{"compound": "strontium palladium antimonide SrPdSb", "space_group": "P63/mmc", "system": "Pb(Sb), 1/8 substitution", "method": "r²SCAN", "density of states within about 0.4 eV of the Fermi level [states/eV per atom]": 0.636}
{"compound": "HfCrCN", "space_group": "P4/mmm", "system": "Pb(Hf), 1/8 substitution", "method": "GGA-PBEsol", "density of states within about 0.4 eV of the Fermi level [states/eV per atom]": 0.393, "net spin moment of the cell [μB]": 0.000, "largest spin moment on one atom [μB]": 2.218}
{"compound": "Fe2Co3Cu3", "space_group": "P-4m2", "system": "Ni substituting for Co (next to 4 Co, 4 Cu and 4 Fe), 16.7% Ni", "method": "GGA-PBEsol", "density of states within about 0.4 eV of the Fermi level [states/eV per atom]": 0.831, "spin polarisation near the Fermi level [%]": -58.36, "net spin moment of the cell [μB]": 19.25, "largest spin moment on one atom [μB]": 2.663}
{"compound": "TaHf2S4Se2", "space_group": "P3m1", "system": "Se(Ta)^{0}, 36 atoms per supercell", "method": "HSEsol", "density of states within about 0.4 eV of the Fermi level [states/eV per atom]": 0.172}